| compound | case | theory | remark | result |
|---|---|---|---|---|
| bare MgO(100) surface with no adsorbates | band of the antisymmetric deformation of CH3 bonded to Si (mixed with the antisymmetric deformation of CH3 bonded to N; 3 modes per cell) at the reacting site after the step SiMe3(NMe2) → SiMe3* + NMe2*, cell area 1.4 nm² | HSE06-D3(BJ) | not checked against measurements; the product may have lower forms | infrared intensity (per cell, field normal to the surface) 3.1 km/mol |
| (110)-oriented silicon with hydrogen surface termination outside the reaction site | band of the bend of SiH bonded to Ge and two Si (4 modes per cell) at the reacting site after the step Si2H6(g) → Si2H5* + H* (at two bonded surface atoms (bare Si and bare Ge)), cell area 1.3 nm² | DFT (PBEsol) | not checked against measurements; the product may have lower forms; rough, from few k-points | infrared intensity (per cell, summed over both in-plane directions) 1200 km/mol |
| a-InGaZnO4 with 6.9 surface OH sites per nm² | band of the symmetric Ga-O stretch of OH bonded to Ga and W (mixed with the bend of OH bonded to Ga and W; one mode per cell) at the reacting site after the step O-WF5* + H2O → O-WF4(OH)* + HF (earlier: WF6 binds at O-H and loses F as HF), cell area 1.2 nm² | rev-vdW-DF2 | not checked against measurements; one small patch, and a learned potential made the glass; the product may have lower forms | infrared intensity (per cell, field normal to the surface) 5.0 km/mol |
| OH-terminated α-cristobalite SiO2(101) with 4.9 single Si-OH groups per nm² | band of the O-H stretch of hydrogen-bonded OH bonded to Hf and Si (one mode per cell) at the reacting site before the step O-HfBr3* + H2S → O-HfBr2(SH)* + HBr (earlier: HfBr4 binds at O-H and loses Br as HBr), cell area 1.6 nm² | r2SCAN+rVV10 | not checked against measurements | infrared intensity (per cell, field normal to the surface) 1.3 km/mol |
| clean Mo(110) surface | band of the C-H stretch of CH3 bonded to Mo and Si (the 2nd highest in wavenumber of 3 such; one mode per cell) at the reacting site before the step F* + SiMe3* → SiMe3F (earlier: SiMe3F dissociates at its bond to F), cell area 1.1 nm² | r2SCAN+rVV10 | not checked against measurements | infrared intensity (per cell, field normal to the surface) 1.1 km/mol |
| β-Si3N4(0001) with surface densities of 6.0 nm⁻² for NH2 and 6.0 nm⁻² for NH | band of the C-H stretch of CH2 bonded to C and N (the higher in wavenumber of 2 such; one mode per cell) at the reacting site before the step N-Hf(NH2)(NEtMe)2* + NH3 → N-Hf(NH2)2(NEtMe)* + HNEtMe (earlier: Hf(NEtMe)4 binds at N-H and loses NEtMe as HNEtMe, then NH3 replaces the grafted group's NEtMe with NH2, releasing HNEtMe), cell area 1.5 nm² | DFT (PBEsol) | not checked against measurements; rough, from few k-points | infrared intensity (per cell, summed over both in-plane directions) 7.7 km/mol |
| (SH + H)/Ge(100)-(2×1) with one pair on every dimer and all pairs oriented alike along the row | band of the Ge-H stretch of GeH bonded to three Ge (4 modes per cell) at the reacting site before the step S-H* + HfCl4 → S-HfCl3* + HCl, cell area 1.3 nm² | r2SCAN+rVV10 | not checked against measurements | infrared intensity (per cell, field normal to the surface) 47 km/mol |
| Ir(111), with a quarter layer of O in fcc hollows (2×2) | band of the bend of CH bonded to two C and Pt (mixed with the bend of CH bonded to two C, Ir and Pt; the 2nd highest in wavenumber of 6 such; one mode per cell) at the reacting site after the step Pt(MeCp)Me3 → C9H15Pt* + H* (Pt(MeCp)Me3 dissociates at a C-H bond of the ring's methyl), cell area 1.0 nm² | rev-vdW-DF2 | not checked against measurements; the product may have lower forms | infrared intensity (per cell, field normal to the surface) 0.0 km/mol |
| clean Ru(0001) surface | band of the bend of CH bonded to two C and Ru (mixed with the bend of CH bonded to two C; skeletal bend at CH bonded to two C and Ru; the 5th highest in wavenumber of 6 such; 2 modes per cell) at the reacting site before the step C5H5* + H* → CpH (earlier: CpH dissociates at a bond to H), cell area 1.0 nm² | r2SCAN+rVV10 | not checked against measurements | infrared intensity (per cell, field normal to the surface) 8.5 km/mol |
| surface-hydroxylated α-Al2O3(0001) with bridge-bonded OH at an areal density of 15.3 nm⁻² | band of the O-H stretch of hydrogen-bonded OH bonded to two Al (the higher in wavenumber of 2 such; one mode per cell) at the reacting site before the step O-H* + O-HfCl3* → (O)2HfCl2* + HCl (earlier: HfCl4 binds at O-H and loses Cl as HCl), cell area 1.4 nm² | r2SCAN+rVV10 | not checked against measurements | infrared intensity (per cell, field normal to the surface) 67 km/mol |